DFT results

* UMo6S8 (R-3), +3% biaxial strain in the (10-10) plane: PBEsol DOS near EF (about ±0.4 eV) 0.567 states/eV per atom, spin polarisation in the vicinity of the Fermi level 69.46 %, ΔE vs. the undeformed cell 20.28 meV atom⁻¹, mean in-plane stress (negative in compression) 5.943 GPa
* MnFe8Pt3Pd4 (P4mm), lattice parameters set to MnFe8Co3Pd4 values: HSE12s (remark: doubtful: it relaxed to a cell whose proportions differ from the given one's by over 8%) DOS near EF (about ±0.4 eV) 0.519 states/eV per atom, spin polarisation in the vicinity of the Fermi level -53.05 %, maximum local spin moment 4.120 μB
* Ta4V6GeSi (P-3m1): MS2 DOS near EF (about ±0.4 eV) 1.052 states/eV per atom
* Pb3TaHf2O9 (P-3m1): vdW-DF DOS near EF (about ±0.4 eV) 0.319 states/eV per atom
* SnSb (Pmna): optB88-vdW DOS near EF (about ±0.4 eV) 0.504 states/eV per atom
* Fe5PtNi6 (Immm): TM DOS near EF (about ±0.4 eV) 0.685 states/eV per atom, spin polarisation in the vicinity of the Fermi level -43.84 %, maximum local spin moment 2.801 μB
* Zr4Ir4Si3Ge (Pm), -3% uniaxial deformation along [100]: r2SCAN DOS near EF (about ±0.4 eV) 0.517 states/eV per atom, ΔE vs. the undeformed cell 12.52 meV atom⁻¹, applied uniaxial stress (σ > 0 for tension) -8.201 GPa
* Pt6Cu3AlIn2 (C2/m): r2SCAN DOS near EF (about ±0.4 eV) 0.243 states/eV per atom, G_Hill 67.06 GPa, VRH Young's modulus 180.7 GPa, VRH Poisson's ratio 0.347, polycrystalline P-wave velocity 4.365 km/s, speed of sound (shear waves, polycrystal) 2.111 km/s
* NbMoC2 (P-6): HSE06 (remark: doubtful: the average over energy may be far from the value at the Fermi level itself, and can even change the other way) DOS near EF (about ±0.4 eV) 0.463 states/eV per atom
* Nb2Mo3Se10 (Cm), -3.6% biaxial strain in the (001) plane: rVV10 DOS near EF (about ±0.4 eV) 0.341 states/eV per atom, ΔE vs. the undeformed cell 22.67 meV atom⁻¹, mean in-plane stress (negative in compression) -5.105 GPa
* Pt3Pd4Ge4 (P3m1): AM05 DOS near EF (about ±0.4 eV) 0.299 states/eV per atom
* SrCa2Cr3Ni3P6 (F222), at 6 GPa: HSE06 DOS near EF (about ±0.4 eV) 0.306 states/eV per atom
* Ga3N2Sb (R3): r2SCAN DOS near EF (about ±0.4 eV) 0.065 states/eV per atom
* PuIn2 (Cmmm): HSEsol (remark: not the ground state) DOS near EF (about ±0.4 eV) 0.430 states/eV per atom, maximum local spin moment 4.996 μB
* GeSi3C3 (R3m), at 2.5 GPa: MS-B86bl DOS near EF (about ±0.4 eV) 0.172 states/eV per atom
* FeCoPd4Ni5 (Cm), under biaxial strain of -3% in the (001) plane: PBEsol DOS near EF (about ±0.4 eV) 1.122 states/eV per atom, spin polarisation in the vicinity of the Fermi level -52.94 %, maximum local spin moment 2.874 μB, ΔE vs. the undeformed cell 22.34 meV atom⁻¹, mean in-plane stress (negative in compression) -9.922 GPa